## mercury selenide (P3$_2$21), -1.5% uniaxial deformation along [1$\bar{1}$00]
SevenNet-l3i5 (machine-learned potential) results
energy relative to the unstrained structure: 0.211 meV/atom
uniaxial stress (tension positive): -0.152 GPa

## Ga3AlPAs3 (Amm2), -0.75% biaxial strain in the (001) plane
MS-B86bl results
energy relative to the unstrained structure: 0.935 meV/atom
average in-plane stress (tensile positive): -1.095 GPa

## InGa$_3$PSb$_2$As (Pmm2), [001] axis strained by -3%, remaining dimensions unchanged
SevenNet-l3i5 (machine-learned potential) results
energy relative to the unstrained structure: 5.859 meV/atom
uniaxial stress (tension positive): -2.342 GPa

## RbK2H2F (#139), -0.75% biaxial strain in the (001) plane
PET-MAD-S 1.6 (machine-learned potential) results
energy relative to the unstrained structure: 0.420 meV/atom
average in-plane stress (tensile positive): -0.410 GPa